chlorinated (-111) face of monoclinic-phase HfO<sub>2</sub> with 2.3 singly coordinated and 6.9 bridging Cl ligands per nm², reaction Cl* + MoO2Cl2 → MoO2Cl3* (bound by one of its O in the place of that Cl), 1.31 nm² of surface per supercell
functional: HSE06-D3(BJ)//r2SCAN+rVV10
remark: not checked against measurements; includes the strain of a crowded layer
reaction energy (from the separated reactants to the adsorbed products): -0.60 eV